{"compound": "gaseous pyrazole⁺", "system": "doublet, cation of: pyrazole", "method": "ωB97X-D3(BJ)", "C–H bond length [Å]": 1.081, "shortest carbon–carbon bond length [Å]": 1.422, "longest C–C bond [Å]": 1.455, "length of the shortest N-C bond [Å]": 1.295, "r_max(N–C) [Å]": 1.305, "nitrogen–nitrogen distance [Å]": 1.404}
{"compound": "amorphous gallium-zinc oxide (1:2 Ga:Zn)", "system": "O atom (bonded to 2 Ga and 1 Zn; 3.75 Å from the defect) at an O vacancy (charge 0; the missing O was bonded to 1 Ga and 2 Zn; nearest metals Ga at 1.5 Å, Zn at 1.6 Å, Zn at 2.0 Å, Ga at 3.1 Å and Zn at 3.6 Å)", "method": "HSE06 on r2SCAN geometries", "remark": "such values missed their lab check; a learned potential made the glass", "nuclear quadrupole coupling constant C_Q of ¹⁷O [MHz]": 5.60}
{"compound": "gas-phase dissociative attachment (e + CH₂FCHF → F + CH₂FCH⁻, anion made up of weakly associated fragments)", "system": "parent molecule: 1,2-difluoroethyl radical", "method": "B2GP-PLYP-D3(BJ)//ωB97X-D3(BJ)", "remark": "not checked against measurements", "thermodynamic threshold energy at 0 K [eV]": 3.12}
{"compound": "isolated Nb⁰–Ba⁰ atom pair", "system": "lowest electronic state found, head-on collision, by centre-of-mass energy", "method": "scalar-relativistic PBE0", "remark": "not checked against measurements", "minimum internuclear distance at a collision energy of 1000 eV [Å]": 0.711, "minimum internuclear distance at a collision energy of 3000 eV [Å]": 0.510}
{"compound": "the gas-phase ion-pair formation e⁻ + MnH(CO)4 → MnH(CO)3⁻ + CO⁺ + e⁻", "method": "r2SCAN-D4//ωB97X-D3(BJ)", "remark": "not checked against measurements; the double hybrid and the other functionals disagree", "thermodynamic threshold energy at 0 K [eV]": 13.75}
{"compound": "amorphous In-Ga-Zn oxide (In:Ga:Zn = 1:3:6)", "system": "O atom (neighbours Zn at 1.82 Å (which has 3 O), Zn at 1.87 Å (3 O), Zn at 1.88 Å (4 O); 3.6 Å from the defect) at an O vacancy (charge +1; the missing O was bonded to 1 Ga and 3 Zn; nearest metals Zn at 1.7 Å, Zn at 1.9 Å, Zn at 2.2 Å, Zn at 2.9 Å and Ga at 2.9 Å)", "method": "LAK on r2SCAN geometries", "remark": "a learned potential made the glass; this form is never the stable one in HSE06", "Ns↑ − Ns↓ in the atom's PAW sphere [electrons]": 0.003, "atomic p spin population (PAW sphere) [electrons]": 0.036}
{"compound": "Al₃Ta", "space_group": "I4/mmm", "system": "(211) slab, outer planes as cut: Al/Al/Ta/Al at depths of 0.0/0.4/0.8/1.3 Å, axes: 3.8 × 3.8 × 8.6 Å", "lab value": "Al3Ta (phase not stated): work function = 3 eV (1500 K, approximate)", "method": "r2SCAN+rVV10//rev-vdW-DF2", "remark": "not checked against measurements", "vacuum work function [eV]": 4.6}
{"compound": "gas-phase reaction CH2CNH → CH2CN + H", "method": "ωB97M(2)//PBE0-D3(BJ)", "enthalpy of reaction at 298 K [kJ/mol]": 292.4}